- cluster of 6 antimony atoms on the tungsten (110) surface with half a monolayer of oxygen ordered (2×1) in threefold hollow sites, most stable configuration found, no reaction with the surface: r²SCAN+rVV10 (remark: this method missed its lab check; a larger cell may hold a lower, longer shape; the flat form isn't level) energy to split into adsorbed clusters of 4 and 2 atoms -0.12 eV
- Fe_6 cluster supported on a MoTe$_{2}$ monolayer, most stable configuration found, no reaction with the surface: HSE06+D3(BJ)//r²SCAN+rVV10 (remark: the same calculation in r2SCAN+rVV10 missed its lab check; a larger cell may hold a lower, longer shape; rests on an intact structure that is metastable against reacting with the surface; the flat form isn't level) energy to split into adsorbed clusters of 4 and 2 atoms 1.46 eV
- GaN(10$\bar{1}$0)-supported Fe_6 cluster (bare support), most stable configuration found, no reaction with the surface: r²SCAN+rVV10 (remark: this method missed its lab check; a larger cell may hold a lower, longer shape; rests on an intact structure that is metastable against reacting with the surface; the flat form isn't level) energy to split into adsorbed clusters of 4 and 2 atoms 1.31 eV